DFT results

| Crystal | Case | Functional | Remark | Energy of the final state relative to the neutral passivated site alone and an electron at the conduction edge of Si0.75Ge0.25 [eV] |
|---|---|---|---|---|
| a Si dangling bond (backed by two Ge and one Si) near the interface of HfO2/SiO2 on Si0.75Ge0.25(001) strained to Si | 0.6 Å into the Si0.75Ge0.25 from interface 4, the lower (001) face of Si0.75Ge0.25 against SiO2, total charge -1, reaction: Si-H → H in one of that atom's back bonds | HSE06 | one path at one site in one model; the bonds that change differ from those named; this method missed its lab check | 1.74 |